We ran LDA on ilmenite-type ZnSnO3 (R-3) and found that its orientationally averaged electronic relative permittivity εr,∞ is 4.709, its zero-frequency electronic refractive index (directional average) is 2.170 and its birefringence (ne − no) is -0.063.

We ran r²SCAN on ordered InP0.5As0.5 (R-3m) and found that its density ρ is 5.076 g/cm³, its mean nearest-neighbor separation is 2.478 Å, its a is 4.237 Å, its cell parameter along the c axis is 42.36 Å and its average distance from the In site to its 4 nearest neighbors is 2.674 Å.

When SrPbSO6 (P312) is calculated with r2SCAN+rVV10, the hole effective mass (harmonic mean over directions) is 4.463 mₑ.

We ran r2SCAN-L on TiNbC2 (R-3m) and found that its density of states N(E) averaged over approximately EF ± 0.2 eV is 0.324 states/eV per atom and its mean magnitude of the group velocity on the Fermi surface is 6.054 10⁵ m/s.

We ran r²SCAN on KSc2FeO6 (R-3) (same cell size and shape as KLa2FeO6) and found that its total magnetic moment per atom is 0.30 μB per atom.

We ran SevenNet-0 (machine-learned potential) on TiTa2SiC4 (P3m1) (remark: without LO-TO splitting) and found that its highest Γ-point phonon frequency is 770 cm⁻¹.

We ran revPBE0 on Al4Se3S3 (Cm) (+1% uniaxial strain along [001], other dimensions held) and found that its calculated Eg^dir is 3.284 eV.

When NaTbO2 (I41/amd) (-0.5% equibiaxial strain in (001)) is calculated with PBEsol+U, the maximum site-projected spin moment is 5.888 μB.

When ZnGa2SiN4 (I-42m) is calculated with LDA, the formation energy is -1.13 eV/atom.

We ran vdW-DF on Co4Al5Si3 (P-43m) and found that its density of states N(E) averaged over approximately EF ± 0.4 eV is 0.683 states/eV per atom.

When FeNi3 (I4/mmm) is calculated with PBEsol+DMFT, the largest local d moment surviving at long times in the paramagnet is 2.462 μB and the largest instantaneous d-shell magnetic moment is 2.709 μB.

When Pd5Li (Cmmm) is calculated with PBEsol, the bulk modulus B0 is 163 GPa.

When ordered GaSb0.875P0.125 (F-43m) is calculated with LDA (remark: doubtful: it includes the strain energy of another functional's geometry), the alloy formation enthalpy from the F-43m parent compounds GaP and GaSb is 30.92 meV/atom.

We ran HSE06 on NbRh (P4/mmm) (under +1.2% shear between [100] and [001]) and found that its density of states N(E) averaged over approximately EF ± 0.2 eV is 0.685 states/eV per atom, its mean magnitude of the group velocity on the Fermi surface is 7.191 10⁵ m/s, its elastic strain energy is 0.853 meV/atom and its shear stress is 1.450 GPa.

When Cd3Hg2Se2Te3 (R3m) is calculated with r²SCAN, the cell volume per atom is 32.8 Å3/atom.

We ran OFR2 on NaCuSe (P63/mmc) and found that its formation energy is -0.65 eV/atom.

We ran PBEsol+SOC on HfTiVN3 (P3m1) and found that its calculated Eg is 0.00 eV.

When LuGa3Al2P6 (P3m1) is calculated with HSE06, the calculated Eg^dir is 2.172 eV.

We ran LDA on Y2Se3 (P-3m1) and found that its formation energy is -1.81 eV/atom.

When YScAl2N4 (C2/m) (+4.5% equibiaxial strain in (001)) is calculated with HSE06, the calculated Eg is 1.83 eV.

When Cu2GeS2Te (Imm2) (+1% uniaxial strain along [010]) is calculated with PBEsol, the lowest Γ-point phonon frequency excluding acoustic modes (imaginary reported as negative) is 66.36 cm⁻¹.

When MnAu5 (Cmmm) (on the lattice of MnPd5) is calculated with WC, the total magnetic moment per atom is 0.69 μB per atom.

We ran r²SCAN on MoNbAl6 (C2/m) and found that its total magnetic moment per atom is 0.08 μB per atom.

When ordered Ge0.5Si0.5C (P-6m2) (uniaxial strain ∥ [11-20]: +1%) is calculated with rev-vdW-DF2, the cell volume per atom is 15.1 Å3/atom.